Computed values

Sb (R3̄m)
functional: r2SCAN+D3(BJ)
remark: doubtful: it includes the strain energy of another functional's geometry
energy relative to the R3̄m phase: -11.10 meV/atom

CoNaO₂ (P3̄m1)
functional: DFT (PBE)
energy relative to the R3̄m phase: 45.40 meV/atom

SnGe (P63mc)
functional: AM05+SOC
remark: doubtful: it includes the strain energy of another functional's geometry
energy relative to the R3̄m phase: -62.87 meV/atom

ordered Mg₀.₇₅Zn₀.₂₅O (P4/mmm)
functional: revPBE+U+D3(BJ)-ATM
energy relative to the R3̄m phase: 0.39 meV/atom

CoFe (Cmmm)
functional: r2SCAN meta-GGA
remark: doubtful: it includes the strain energy of another functional's geometry
energy relative to the R3̄m phase: -153.2 meV/atom

BiNaS₂ (I4₁/amd)
functional: MACE-MPA-0 (machine-learned potential)
energy relative to the R3̄m phase: 26.68 meV/atom

HfZrO4 (Cmmm)
functional: DFT (PBE)
energy relative to the R3̄m phase: -32.92 meV/atom

Cs₂O (Pnnm)
functional: r2SCAN meta-GGA
energy relative to the R3̄m phase: 58.08 meV/atom

ordered Sc₀.₅Al₀.₅N (I4₁/amd)
functional: optB86b-vdW
remark: doubtful: it includes the strain energy of another functional's geometry
energy relative to the R3̄m phase: 45.47 meV/atom

zinc-blende Si₀.₅Ge₀.₅
functional: rSCAN
energy relative to the R3̄m phase: 8.14 meV/atom

1T-CrS₂
functional: DFT-LDA
remark: doubtful: it includes the strain energy of another functional's geometry
energy relative to the R3̄m phase: 43.64 meV/atom

FeNi₃ (Pmmn)
functional: MEAM (force field)
energy relative to the R3̄m phase: -50.92 meV/atom

ordered Ti₀.₅Zr₀.₅O₂ (Cmmm)
functional: PW91
remark: doubtful: it includes the strain energy of another functional's geometry
energy relative to the R3̄m phase: -135.5 meV/atom

CuNi₃ (Cmmm)
functional: EAM (force field)
energy relative to the R3̄m phase: 57.33 meV/atom

Ag₃Au (P6₃/mmc)
functional: DFT (PBE)
remark: doubtful: it includes the strain energy of another functional's geometry
energy relative to the R3̄m phase: -13.60 meV/atom

CuCl2 (Fm-3m)
functional: DFT-LDA
remark: doubtful: it includes the strain energy of another functional's geometry
energy relative to the R3̄m phase: 371.8 meV/atom